Computed values

Within LDA, Ru2ZrSi [#225] (on the lattice of TiRu2Si) (remark: doubtful: the gap is so narrow that the bands may be crossed or inverted) is found to have a calculated smallest direct gap of 0.192 eV.
TaWCN [Pmm2] was studied in RPA@r²SCAN, where its energy of formation equals -0.7 eV per atom.
Sb3GaSe3STe2 [Cm] was studied in r²SCAN+D3(BJ), where its mean electron mass equals 0.38 electron masses.
BiHgSb [#156] was studied in r²SCAN+rVV10, where its volume equals 30 Å³ per atom.
Within GGA-PBEsol, BiAuRbCs [#40] (on the lattice of CsKAuBi) (remark: doubtful) is found to have a mean electronic relative permittivity of 8.537 and a long-wavelength refractive index (mean over directions) of 2.922.
AlRbSiO4 [#82] (on the lattice of KAlSiO4) was studied in RS-DDH, where its calculated band gap equals 8.7 eV.
SnSi2Ge3 [#8] (+2% biaxial strain in the (001) plane, other dimensions held) was studied in HSE06, where its calculated smallest direct gap equals 0.970 eV, its energy relative to the unstrained cell equals 10.16 meV/atom and its mean in-plane stress, positive in tension equals 3.293 GPa.
In2AgCa3 [#123] was studied in HSEsol, where its volume equals 27 Å³ per atom.
Mg2SeTe [P3m1] was studied in LDA (remark: without LO-TO splitting), where its top optical phonon equals 299 cm⁻¹.
Within r²SCAN+D3(BJ), SnPtS2Te2 [P2/m] (-1.2% uniaxial strain along [100]) is found to have a lattice constant a of 6.077 Å, a lattice constant b of 3.860 Å, a lattice constant c of 6.580 Å, a density of 6.856 g/cm³, a mean distance to the nearest neighbour of 2.533 Å and a shortest distance from Te to its first shell of neighbours of 2.686 Å.
Sc2In2GaN5 [R-3m] was studied in r²SCAN, where its lattice constant a equals 3.208 Å, its lattice constant c equals 38.60 Å, its density equals 6.653 g/cm³ and its mean distance to the nearest neighbour equals 2.243 Å.
Within r²SCAN, zinc-blende AlP [F-43m] (+1.5% shear strain between [110] and [001]) (remark: without LO-TO splitting) is found to have a top optical phonon of 442 cm⁻¹. As measured, unstrained AlP (sphalerite, F-43m) has a zone-centre TO phonon of 439 cm⁻¹ (298 K).